First-principles data

InAu₈(100) (No. 12), 4.3 Å thick film
functional: DFT (PBEsol)
average nearest-neighbor distance: 2.813 Å
distance between the top and bottom atomic planes of the slab: 2.801 Å
shortest interatomic distance: 2.739 Å

CoRh₂Fe(100) (No. 119), 3.6 Å thick film
functional: DFT (PBEsol)
average nearest-neighbor distance: 2.448 Å
distance between the top and bottom atomic planes of the slab: 2.039 Å
shortest interatomic distance: 2.428 Å

Ga₂In₃As₂Sb₃(100) (No. 119), 6.6 Å thick film
functional: DFT (r2SCAN)
average nearest-neighbor distance: 2.646 Å
distance between the top and bottom atomic planes of the slab: 5.190 Å
shortest interatomic distance: 2.449 Å

ordered LaIn₀.₂₅Ga₀.₇₅(112̄0) (No. 166), 13.3 Å thick film
functional: DFT (r2SCAN)
average nearest-neighbor distance: 3.221 Å
shortest interatomic distance: 3.171 Å

Ni₇Si₃(100) (No. 12), 6.0 Å thick film
functional: DFT (r2SCAN)
average nearest-neighbor distance: 2.329 Å
distance between the top and bottom atomic planes of the slab: 4.590 Å
shortest interatomic distance: 2.264 Å

Mo₄VGe₃(101) (No. 140), 6.5 Å thick film
functional: DFT (r2SCAN)
average nearest-neighbor distance: 2.549 Å
distance between the top and bottom atomic planes of the slab: 5.253 Å
shortest interatomic distance: 2.440 Å

Nb2S (C2/m), (100) surface, 20.4 Å film
functional: DFT (r2SCAN)
average nearest-neighbor distance: 2.553 Å
distance between the top and bottom atomic planes of the slab: 18.43 Å
shortest interatomic distance: 2.495 Å

V₂TaN(001) (No. 12), 8.4 Å thick film
functional: DFT (PBEsol)
average nearest-neighbor distance: 1.956 Å
distance between the top and bottom atomic planes of the slab: 7.473 Å
shortest interatomic distance: 1.832 Å

Nb₂HfCN₂(110) (No. 107), 8.9 Å thick film
functional: DFT (r2SCAN)
average nearest-neighbor distance: 2.164 Å
distance between the top and bottom atomic planes of the slab: 7.006 Å
shortest interatomic distance: 2.103 Å

In₂ScY₂(100) (No. 127), 7.8 Å thick film
functional: DFT (r2SCAN)
average nearest-neighbor distance: 3.039 Å
distance between the top and bottom atomic planes of the slab: 6.381 Å
shortest interatomic distance: 2.973 Å

In₃Zn₂(100) (No. 127), 10.8 Å thick film
functional: DFT (r2SCAN)
average nearest-neighbor distance: 2.720 Å
distance between the top and bottom atomic planes of the slab: 9.373 Å
shortest interatomic distance: 2.532 Å

Nb4Rh (R-3m), (10-11) surface, 11.4 Å film
functional: DFT (r2SCAN)
average nearest-neighbor distance: 2.642 Å
distance between the top and bottom atomic planes of the slab: 10.11 Å
shortest interatomic distance: 2.489 Å

Ir₂YP₂, (100)-oriented film, slab thickness of about 8 Å, indexed in the ordered cell, Ir atoms nearest the surface replaced with Pt
functional: DFT (PBEsol)
average nearest-neighbor distance: 2.469 Å
thickness excluding van der Waals radii: 6.711 Å
minimum distance d_min from a substitution site to any atom in the rest of the slab: 2.346 Å

ZrSn2S4Se2 (C2/m), sheet, 2 layers
functional: HSE06+D3
average nearest-neighbor distance: 2.585 Å
thickness excluding van der Waals radii: 9.405 Å
average spacing between neighboring layers: 6.236 Å

Ga₃PdMg₂(101̄0) (No. 194), 13.6 Å thick film
functional: DFT (r2SCAN)
average nearest-neighbor distance: 2.713 Å
distance between the top and bottom atomic planes of the slab: 12.64 Å
shortest interatomic distance: 2.549 Å

Zn₂Au₂CaSr(112̄0) (No. 164), 6.8 Å thick film
functional: DFT (r2SCAN)
average nearest-neighbor distance: 2.758 Å
distance between the top and bottom atomic planes of the slab: 4.730 Å
shortest interatomic distance: 2.557 Å